DFT results

compound & system & functional & remark & ΔE$_{B}$(O 1s) with respect to the pristine-film O average [eV] \\
\hline
amorphous form of InGaZnO$_{4}$ & O atom (of a hydroxyl; neighbours Ga at 2.01 Å (which has 5 O), Zn at 2.01 Å (4 O), Zn at 2.10 Å (5 O); H at 0.971 Å; 0.97 Å from the defect) at interstitial H (charge +1; as a hydroxyl; nearest metals Ga at 2.4 Å, Zn at 2.4 Å, Zn at 2.5 Å, Zn at 2.8 Å and Ga at 2.9 Å) & r²SCAN ΔSCF & a learned potential made the glass; without the cell's charged background, about 0.2 eV higher per unit of positive charge & 1.50 \\